Mg2CdZnSe2S2 [C2] was studied in DFT (PBEsol), where its static dielectric constant equals 8.4.

Within DFT (PBEsol), MgCdZn2O4 [I-4m2] is found to have a static dielectric constant of 41.5.

BaCa2F6 [Immm] was studied in DFT (r2SCAN), where its static dielectric constant equals 8.3.

Mg2BN2Br [C2/c] (4 GPa) was studied in DFT (PBEsol), where its static dielectric constant equals 10.1.

InAl2GaP4 [Pmm2] was studied in DFT (r2SCAN), where its static dielectric constant equals 10.7.

CdSnGeZnO4 [Pm] (shear strain of +3% between the [010] and [001] directions) was studied in DFT (PBEsol) (remark: doubtful), where its static dielectric constant equals 22.5.

Mg3ZnGe2O8 [P-3m1] was studied in DFT (PBEsol), where its static dielectric constant equals 10.8.

NaHClBr [Cm] was studied in AM05, where its static dielectric constant equals 7.5.

Within DFT (PBEsol), LiTaRuSn [F-43m] is found to have a static dielectric constant of 38.7.

La2SH4 [R-3m] (same cell size and shape as Ac2SH4) was studied in DFT (PBEsol), where its static dielectric constant equals 17.7.

ordered MgS0.2Se0.8 [I4/mmm] ((001) in-plane biaxial strain of -1.5%) was studied in DFT (PBEsol), where its static dielectric constant equals 16.5.

SrCa3S4 [P4/mmm] was studied in DFT (r2SCAN), where its static dielectric constant equals 11.4.